formula	case	functional	remark	result
transfer of one hydrogen atom from (CH$_3$)$_3$CNH$_2$* to the surface, leaving CH$_3$C(CH$_2$)(CH$_3$)NH$_2$*, on Ru(0001) initially covered with 1.9 Cp rings/nm²	1.59 nm² surface supercell	r2SCAN+rVV10//rev-vdW-DF2	the same calculation in rev-vdW-DF2 missed its lab check on clean surfaces' barriers; the clean surface's cell may differ in width	transition-state destabilization relative to the clean surface, both energies referenced to the gas (positive = less stable) 0.49 eV
bond scission CH$_3$CH$_2$I(a) → CH$_2$CH$_2$I(a) + H(a) on Mo(110) with an ethylbenzene adlayer of 1.7 molecules/nm²	1.75 nm² cell, PhEt: ethylbenzene	RPBE//rev-vdW-DF2	the layer rearranges into a higher form than its reference, and a lower one may exist; the search may have missed a lower arrangement of the layer; the clean surface's value is doubtful; the saddle is mainly another motion than the bond's breaking; a reactant or product has no intact minimum; the clean surface's cell may differ in width; further bonds break past the saddle	transition-state destabilization relative to the clean surface, both energies referenced to the gas (positive = less stable) 0.75 eV
Pbcn HfO$_2$ (111) slab in vacuum (5 cation layers)	Miller indices referred to a 4.9 × 5.7 × 5.2 Å cell, 2 H$_2$O adsorbed per 48 Å² surface cell on each side	r2SCAN+rVV10	not checked against measurements; the bare film is only metastable; it may have no barrier to the lower form; sensitive to the arrangement of H; only metastable	IE shift vs. bare film (from bulk E$_v$, avg. of both faces) -0.11 eV
gaseous CoFCl2	name: dichlorofluorocobalt	binary-encounter-Bethe (BEB) theory on G0W0 levels//ωB97X-D3(BJ)	not checked against measurements	electron-impact ionization rate constant (Maxwellian EEDF, T$_e$ = 2 eV) 1.1e-16 m³/s; electron-impact ionization rate constant (Maxwellian EEDF, T$_e$ = 3 eV) 1.3e-15 m³/s; electron-impact ionization rate constant (Maxwellian EEDF, T$_e$ = 5 eV) 1e-14 m³/s; electron-impact ionization rate constant (Maxwellian EEDF, T$_e$ = 10 eV) 6.1e-14 m³/s
the Σ9 (7 7 10)/(-1 -1 14)[1-10] asymmetric tilt grain boundary in bcc Ta	-	PBEsol + Landauer transport	the same calculation in r2SCAN missed its lab check; may include another fault beside the boundary; may depend on the cell's size	RA 1.15 fΩ m²; mean electron reflection probability for incidence from the (7 7 10) grain 67.0 %; mean electron reflection probability for incidence from the ($\bar{1}$ $\bar{1}$ 14) grain 67.8 %; area-normalized Landauer conductance 0.5841 ×10¹⁵ S/m²
α-cristobalite SiO$_2$(101) surface with 4.9 NH$_2$ groups per nm²	etch step (*O)3Si(NH2) + HCl(g) → (*O)2SiCl(NH2) + *OH (HCl breaking the Si-O back bond), 1.63 nm² supercell	transition-state theory on RPBE//r2SCAN+rVV10	r2SCAN+rVV10 missed its lab check on barriers; a higher saddle may lie on the way; a proton is already shared or passed in the adsorbed state; the surface is metastable, as it has a lower form	log10 of the rate constant in s⁻¹ for reaction from the adsorbed state at 25 °C -20.5; log10 of the rate constant in s⁻¹ for reaction from the adsorbed state at 250 °C -6.3
bare p(2×2) buckled-dimer (100) surface of germanium modified by adding 3.1 HF per square nanometer	recoil ejection of GeF from the surface, GeF with 3 Ge-Ge bonds to the surface given 6.811 eV of translational energy straight out along the normal, its Ge starting 1.66 Å under the highest atom, single run in a 1.28 nm² cell at 0 K	r2SCAN molecular dynamics	-	GeF restoring force (t = 143.8 fs) 0.69 eV/Å; GeF restoring force (t = 178.3 fs) 0.35 eV/Å; GeF restoring force (t = 215.8 fs) 0.25 eV/Å
P diffusion along the coincidence interface of Ru(0001) with O-terminated α-quartz SiO2(0001)	matched at 13:4 surface cells, rotated by 13.9°, SiO2 strained by -0.9% and -0.9%	PBEsol	the same calculation in r2SCAN missed its lab check; an idealized interface	migration energy of the P–vacancy pair on Ru sites along [2$\bar{1}$$\bar{1}$0] 2.71 eV; migration energy of the P–vacancy pair on Ru sites along [01$\bar{1}$0] 2.71 eV; migration energy of the P interstitial or interstitialcy along [2$\bar{1}$$\bar{1}$0] 2.59 eV; migration energy of the P interstitial or interstitialcy along [01$\bar{1}$0] 2.59 eV
amorphous 2:3:1 indium-gallium-zinc oxide	Ga atom (bonded to 4 O; 2.91 Å from the defect) at an O vacancy holding one H (charge -1; as H on metal; the missing O was bonded to 1 In and 2 Ga; nearest metals Ga at 1.7 Å, In at 1.8 Å, Ga at 2.1 Å, Ga at 3.0 Å and Ga at 3.5 Å)	r2SCAN	not checked against measurements; a learned potential made the glass; the structure isn't a minimum in HSE06; metals trap two of the electrons, and in HSE06 such forms are almost never as stable as charge +1; includes a lasting rearrangement of the glass; without the cell's charged background, about 0.2 eV higher per unit of positive charge; with the core hole its sign may differ	initial-state Ga 1s core-level shift (CLS) from the mean Ga binding energy in the defect-free film -0.16 eV; initial-state contribution to the Ga 1s binding energy shift, referenced to the same atom with no defect present 0.22 eV
free-standing Hf$_{0.5}$Zr$_{0.5}$O$_2$ slab (parent phase: polar orthorhombic Pca21, orientation: (001), cation layers: 6)	polar axis c, Hf and Zr in alternate planes, 1×2 cell, with 2 × (OH⁻ added on the positive face and H⁺ added on the negative face), doped with 1 La for Hf and 1 F for O per 53 Å² cell, dopants in the outermost cation layer at the polarization's negative face	one-shot HSE06 on r2SCAN+rVV10 orbitals and geometries	the same calculation in r2SCAN+rVV10 missed its lab check; includes a lasting rearrangement of the host with the dopants in the middle; includes a rearrangement of a face with the dopants in the middle	energy of segregation from the slab's innermost layers (negative when energetically favourable) -1.847 eV per La
the gas-phase protolysis In(CH3)I2 + HI → InI3 + CH4	-	transition-state theory with Eckart tunneling on ωB97M-V//ωB97X-D3(BJ)	this method missed its lab check on rates	log10 of the high-pressure-limit rate constant (cm³ molecule⁻¹ s⁻¹) at 100 °C -21.5; log10 of the high-pressure-limit rate constant (cm³ molecule⁻¹ s⁻¹) at 200 °C -19.9; log10 of the high-pressure-limit rate constant (cm³ molecule⁻¹ s⁻¹) at 300 °C -18.8; log10 of the high-pressure-limit rate constant (cm³ molecule⁻¹ s⁻¹) at 400 °C -18.0
amorphous 2:1:2 indium-gallium-zinc oxide	91 O atoms, pristine, quenched model 7	LAK on r2SCAN geometries	such values missed their lab check; a learned potential made the glass	all-site mean magnitude of C_Q (e²qQ/h) for ¹⁷O 3.03 MHz; average absolute nuclear quadrupole coupling constant (C_Q) of ¹⁷O for the 31 sites with 3-fold metal coordination 4.16 MHz; average absolute nuclear quadrupole coupling constant (C_Q) of ¹⁷O for the 60 sites with 4-fold metal coordination 2.44 MHz